Simulation summary

With TASK, we obtain for Be2N5H3B4F4 in P3, No. 143 a computed difference between the minimum direct gap and the fundamental gap with the TASK functional of 0.00 eV.
Calculations on Re2Ta2Ti in I4/mmm, No. 139 with PBEsol yield a ΔEf of -0.4 eV per atom.
With r2SCAN+rVV10, we obtain for CaAl2Si2-type Cd2BaAs2 a modulus of elasticity in shear of 30 GPa and an E of 76 GPa.
Calculations on PdTe in R3m, No. 160 with r2SCAN yield a density of 8.44 g/cm^3, an energy above the lowest-energy combination of other phases of 2 meV atom⁻¹ and a density of states at the Fermi level of 0.43 per eV per atom. In experiments on PdTe (kotulskite, nickeline type, P63/mmc), the density is 9.18 g/cm³.